B3LYP-D4/C-PCM predicts that the fourth intermediate in the aqueous cleavage of the Si-N bond of Si(NHSiH3)F2-NHSiH3 (a cluster model of silicon nitride) by HF2⁻ with NH4⁺ (3 further explicit waters, etchant at 1 mol/L, its parts already together, associative path; at this point: adduct) has an interatomic distance r(Si-N) for the bond to the departing group of 2.012 Å. LAK on r²SCAN geometries gives an O atom (bonded to 4 Zn; 3.78 Å from the defect) at interstitial H (charge +1; as a hydroxyl; nearest metals Zn at 2.3 Å, Zn at 2.4 Å, Zn at 2.4 Å, Ga at 2.6 Å and Zn at 3.1 Å) in amorphous Ga-Zn oxide (Ga:Zn = 1:5) (remark: such values missed their lab check; a learned potential made the glass; includes a lasting rearrangement of the glass) a nuclear quadrupole coupling constant C_Q of ¹⁷O of -1.44 MHz. r²SCAN molecular dynamics gives the recoil ejection of HfBr2 from the surface of (-111) facet of monoclinic HfO2, bare before replacement of O by 2 Br at 5.3 nm⁻² (single-trajectory MD, 12.2 eV recoil of the whole HfBr2 group along the outward surface normal, 3 Hf-Br and 1 Hf-O bonds to the surface, Hf 2.07 Å below the highest atom, 1.31 nm² cell, 0 K, departing fragment including ligands taken along by the kicked atoms and excluding any that broke off) (remark: may be off, as the trajectory didn't conserve energy well) a vertical rise of the escaping fragment at 20.04 fs of 0.51 Å, a vertical rise of the escaping fragment at 44.04 fs of 1.05 Å, a vertical rise of the escaping fragment at 71.81 fs of 1.55 Å, a vertical rise of the escaping fragment at 101.64 fs of 2.01 Å, a vertical rise of the escaping fragment at 139.95 fs of 2.51 Å and a vertical rise of the escaping fragment at 179.47 fs of 3.02 Å. r2SCAN meta-GGA gives Ir on Ge's site in rutile GeO2 [P42/mnm] (net spin 1 μB at charge 0 and 0 μB at charge -1) (remark: such barriers missed their lab check, and real ones can be far lower) a classical e⁻ capture barrier (CCD curve crossing, q_initial = 0) of 0.03 eV, an electron capture barrier from Marcus theory (initial charge state 0) of 0.03 eV, a hole capture barrier E_b (classical, CCD, initial charge state q = -1) of 0.75 eV and a ΔE_b for h⁺ capture (Marcus), initial charge state -1 of 0.73 eV. PBE0-D3(BJ)/SMD//B3LYP-D4 predicts that the aqueous SiF3-NHCH3 + F⁻ reaction (Si–N cleavage, SiCN cluster model) (1 M etchant, 3 more waters treated explicitly, associative channel, distinct from the lowest-lying path found) (remark: this method missed its lab check; ωB97M-V's Si-N barriers are far below those from measured etch rates) has a ΔG‡ at 25 °C (maximum rise in G from the reactants or any prior minimum) of 43.4 kJ mol⁻¹. RPBE//rev-vdW-DF2 gives the elementary step CH3CH(CH3)O* → CH3CHCH3* + O* at the N/Ti-terminated (100) surface of TiN (remark: not checked against measurements) a Δ_rE for separately adsorbed species of 0.31 eV. r2SCAN meta-GGA predicts that GaAlAs2:Be (P-4m2, [Be] = 3.4×10²⁰ cm⁻³, 3.12% of Al sites) (ordered alloy supercell, periodic charge-neutral doping, pristine r2SCAN lattice constants) (remark: the same calculation in HSE06 missed its lab check) has a SOC-induced change in optical effective mass (undoped host, rigid bands, same hole concentration) of 23 %. r2SCAN meta-GGA predicts that interstitial H in amorphous In-Sn-Zn-O with an In:Sn:Zn atomic ratio of 4:1:1 (-1 charge state, H–In bond lengths 1.82 Å and 1.91 Å, shortest H···O distance 2.49 Å) (remark: a learned potential made the glass; this method's wavenumbers just missed their lab check) has a top harmonic frequency among the H vibrations of 1669 cm-1 and a Bader charge on H of -0.42 e. LAK ΔSCF on r²SCAN geometries gives a Ga atom (with a share of the trapped electrons; neighbours O at 1.81, 1.98 and 2.02 Å; nearest metal Ga at 2.32 Å; 2.51 Å from the defect) at an O vacancy holding one H (charge -1; as H on metal; the missing O was bonded to 3 Ga; nearest metals Ga at 1.8 Å, Ga at 1.8 Å, Ga at 2.5 Å, Ga at 3.4 Å and Ga at 3.7 Å) in non-crystalline Ga-Zn oxide of metal composition Ga:Zn = 5:1 (remark: not checked against measurements; a learned potential made the glass; metals trap two of the electrons; without the cell's charged background, about 0.2 eV higher per unit of positive charge) a XPS chemical shift ΔE_b of the Ga 2p level relative to its mean in the defect-free film of -0.68 eV. r2SCAN meta-GGA predicts that an O atom (bonded to 1 In and 2 Ga at 1.90 to 2.14 Å) in a-In–Ga–Zn–O with cation ratio In:Ga:Zn = 2:3:1 (quenched, defect-free, sample ID 4) (remark: such values missed their lab check; a learned potential made the glass) has a nuclear quadrupole coupling constant C_Q of ¹⁷O of 5.66 MHz and an electric-field-gradient (EFG) asymmetry η of 0.20. r²SCAN-D4//ωB97X-D3(BJ) gives gaseous WOCl4(py) (name: tetrachlorooxo(pyridine)tungsten) (remark: not checked against measurements) an ionisation energy (vertical) of 9.57 eV, an AIE of 9.18 eV, an E(neutral) − E(anion) with both at the neutral equilibrium geometry of 2.67 eV, an electron affinity E(optimized neutral) − E(optimized anion) of 2.94 eV and a vertical detachment energy of the anion of 3.10 eV. ωB97M-V//ωB97X-D3(BJ) gives gas-phase abstraction from AlCl3 by GeH3 to form AlCl2 and GeH3Cl (remark: this method missed its lab check on activation energies) an enthalpy barrier at 298 K with respect to the free reactants on the doublet potential energy surface of 86.6 kJ mol⁻¹. HSE06 on r²SCAN geometries gives an In atom (bonded to 5 O; 2.75 Å from the defect) at interstitial H (charge +1; as a hydroxyl; nearest metals Zn at 2.3 Å, Zn at 2.4 Å, Zn at 2.6 Å, In at 2.8 Å and Zn at 3.0 Å) in a-In–Ga–Zn–O with cation ratio In:Ga:Zn = 5:1:3 (remark: such values missed their lab check, which had only other elements; a learned potential made the glass) a ¹¹⁵In NQCC (C_Q) of 194 MHz. optB88-vdW//rev-vdW-DF2 predicts that the reaction Si3H8* → SiH3SiH2* + SiH3* on Si-terminated tetragonal WSi2(112) precovered with 18.5 W per nm² (slab area 1.24 × 10⁻¹⁴ cm² per cell) (remark: the same calculation in rev-vdW-DF2 missed its lab check on clean surfaces' barriers; the layer is metastable; no saddle, as the path falls straight to the products; a reactant or product has no intact minimum; further bonds break past the saddle) has a maximum energy along the proposed reaction path, relative to the gas-phase reactant of -6.36 eV. r²SCAN on HSE06 geometries predicts that the Zr_Al–Ga_Al pair in wurtzite AlN [P6_3mc] (charge 0, spin 1/2, about Cs symmetry, nucleus: Al with 4 N at 1.85 to 1.90 Å, 3.25 Å from the atom with the most spin, mean of 2 alike) (remark: the isotropic part lacks core polarization) has a ²⁷Al isotropic hyperfine coupling constant of 6.50 MHz and a ²⁷Al anisotropic hyperfine constant b (A∥ = a + 2b) of 0.73 MHz. optB88-vdW on rev-vdW-DF2 geometries predicts that an ordered monolayer of the sulfonic acid C12H26O3S (R-SO3H → RSO3* + H*, R = dodecyl, H* on a surface anion) on bare (110)-oriented RuO2 surface (2-molecule cell, 5.1 molecules/nm²) (remark: not checked against measurements; r2SCAN+rVV10's magnetism here may be an artefact; noisy by about 0.05 eV) has a work function of the bare surface of 5.75 eV. HSE06 ΔSCF on r²SCAN+rVV10 geometries gives a C atom (in C9H24N3Zr; bonded to 3 H and C; one of 3 alike) of the adsorbed product of the step N-H* + Zr(NEtMe)4 → N-Zr(NEtMe)3* + HNEtMe on (0001) surface of β-Si3N4 with NH2 and NH coverages of 6.0 and 6.0 nm⁻² (surface coverage 0.67 nm⁻²) (remark: not checked against measurements; the product may have lower forms) a C 1s core-level shift (CLS) relative to C bonded to 3 H and C in gas-phase Zr(NEtMe)4 of -1.23 eV. HSE06 hybrid DFT predicts that an O vacancy with 2 N in place of 2 O beside it near the interface of orthorhombic Hf0.5Zr0.5O2(100) on amorphous SiO2 (in orthorhombic Hf0.5Zr0.5O2, 0.3 Å from interface 1) (remark: one site in one model; this method missed its lab check) has a 91Zr isotropic hyperfine interaction at the main spin-bearing atom, charge state -1 of -153.8 MHz. optB88-vdW//rev-vdW-DF2 predicts that the reaction Rh(acac)(CO)2* → Rh(CH3C(O)CHC(CH2)O)(CO)2* + H* on Rh(211) precovered with 7.9 O per nm² (1.78 nm² cell, acac: acetylacetonate) (remark: the same calculation in rev-vdW-DF2 missed its lab check on clean surfaces' barriers; the layer rearranges into a higher form than its reference, and a lower one may exist) has a transition-state energy referenced to the vapour-phase reactant of -0.63 eV. DD-r²SCAN + one-dimensional multiphonon theory with HSE06 coupling predicts that Hf on Al's site in theta-Al2O3 [C2/m] (on the Al site with 6 O neighbours at a mean 1.93 Å, net spin 1 μB at charge 0 and 0 μB at charge -1) (remark: such values missed their lab check badly, and real capture can be far faster) has an electron-capture cross section of the 0 charge state at 300 K, direct multiphonon process of 7.7e-14 cm². LAK on r²SCAN geometries predicts that Pb-doped InGaZnO4 (R3m, 6.25% of In sites, 7.7×10²⁰ cm⁻³) (Ga and Zn ordered into separate layers, periodic impurities in the neutral charge state, lattice vectors from r2SCAN before doping, SOC off) (remark: not checked against measurements; its carriers are neither clearly free nor bound) has a VBM energy of the doped crystal relative to the pristine VBM, after alignment at the host cores of 0.004 eV, a Bloch character retained by the valence band edge of 100 %, a VBM weight on Pb of 0.0 % and a valence-band-edge spin splitting ΔE_v (minority − majority) of 0.004 eV. r²SCAN with HSE06 band edges gives K_Ba in rhombohedral BaTiO3 (remark: a further charge may be stable; this method missed its lab check) a most positive thermodynamically stable charge state of 1 e and a lowest stable defect charge state of -1 e. transition-state theory on PBE0-D3(BJ) predicts that the gas-phase reaction Zr(OtBu)4 + H2S → Zr(OtBu)3(SH) + tBuOH (remark: not checked against measurements; the saddle lies below the separated products; the barrier from the reactants' complex may be much higher) has a log10 k_eff (s⁻¹) per molecule at 100 Pa co-reactant pressure and 200 °C of 0.4, a log10 k_eff (s⁻¹) per molecule at 100 Pa co-reactant pressure and 300 °C of 0.4 and a log10 k_eff (s⁻¹) per molecule at 100 Pa co-reactant pressure and 400 °C of 0.4. r2SCAN meta-GGA predicts that interstitial Pd in CuAu-I ordered InGaAs2 [P-4m2] (an ordered alloy, in the lowest form on its migration path) (remark: a rival form or path lies close; not checked against measurements) has an algebraically smallest eigenvalue of P_ij, the elastic dipole tensor, in the 0 charge state (positive if the crystal expands) of 1.9 eV, an intermediate principal elastic dipole component, charge 0 (sign convention: positive = expansive) of 2.8 eV and a largest principal value of the elastic dipole tensor in charge state 0 (positive for lattice expansion) of 4.9 eV. rev-vdW-DF2 gives the reaction HfCpCl* → Hf(Cp)* + Cl* on Hf/N-terminated HfN(100) a Hf–Cl distance in the transition state, breaking bond of 3.49 Å, an imaginary frequency of the transition state (magnitude, rigid slab) of 73 cm-1, a net Bader charge of the adsorbate at the transition state of -0.33 e and a ZPE correction to the forward barrier of 0.01 eV. ωB97M-V//ωB97X-D3(BJ) predicts that the gas-phase protolysis Mo(OH)2F4 + H2O → Mo(OH)3F3 + HF has an Eckart-barrier tunneling enhancement factor at the highest saddle point at 100 °C of 1.1, an Eckart-barrier tunneling enhancement factor at the highest saddle point at 200 °C of 1.1, an Eckart-barrier tunneling enhancement factor at the highest saddle point at 300 °C of 1.1 and an Eckart-barrier tunneling enhancement factor at the highest saddle point at 400 °C of 1. r2SCAN meta-GGA predicts that chlorine incorporated in place of oxygen in an amorphous oxide of In, Ga and Zn in the atomic ratio 3:2:1 (charge +1, as a chloride ion, with Cl bonded to Ga at 2.35 Å, In at 2.48 Å) (remark: a learned potential made the glass) has a wavenumber of the highest harmonic normal mode of the defect in a frozen host of 263 cm-1 and a Bader charge q_Bader of that Cl of -0.60 e. r²SCAN+rVV10 predicts that the etch step (*Si)2(*SiH)SiH + H(g) → (*Si)(*SiH)SiH2 + *Si• (H• breaking the Si-Si back bond; biaxially strained by -2%) on H-terminated Si(100)-(2×1) (one H per dimer atom) (simulation box with 1.14 nm² in-plane area) has an out-of-plane dipole change per cell with the reaction products still adsorbed (relative to the surface before reaction, positive outwards) of -0.03 e Å. r²SCAN molecular dynamics gives the recoil ejection of C from the surface of H-terminated 4H-SiC(0001) with one H bonded to every topmost Si (C atom 2.10 Å below the topmost atom, with 4 C-Si bonds to the surface, 19.71 eV recoil along the outward surface normal, 0.98 nm² cell, 0 K, single trajectory) an outward normal displacement of C at t = 33.01 fs of 3.52 Å, an outward normal displacement of C at t = 43.8 fs of 4.04 Å, an outward normal displacement of C at t = 55.57 fs of 4.53 Å and an outward normal displacement of C at t = 69.99 fs of 5.02 Å. PBEsol ΔSCF on r²SCAN geometries gives the Ga_i–In_Ga pair in wurtzite GaN [P6_3mc] (charge +3, atom: In with 4 N at 2.09 to 2.19 Å, part of the defect) (remark: such values missed their lab check, which had only other elements) an In 3d XPS chemical shift vs. In on the Ga site (q = 0) of 1.24 eV. ωB97M-V/SMD//B3LYP-D4 gives Ge–Si bond oxidation by aqueous H2O2/HCl in the GeH2(OH)-SiH3 cluster model of SiGe (+3 explicit H2O, [preassociated etchant] = 1 M, stepwise oxidation) (remark: this method missed its lab check; no saddle was found, so a constrained structure stands in for it) a ΔG of TS2 vs. separated reactants (Ge–Si cleavage, 25 °C) of 61.6 kJ mol⁻¹. rev-vdW-DF2//r²SCAN+rVV10 gives the reaction PH2* → PH* + H* (decomposition of an adsorbed fragment; the group's H moves to a surface C atom that is bonded to its site) at the two atoms of one dimer (C-PH2 and bare C) on 2×1-reconstructed diamond(001) surface, otherwise fully H-terminated (slab model with a 1.01 nm² lateral cell) (remark: not checked against measurements) a reaction energy of -1.06 eV.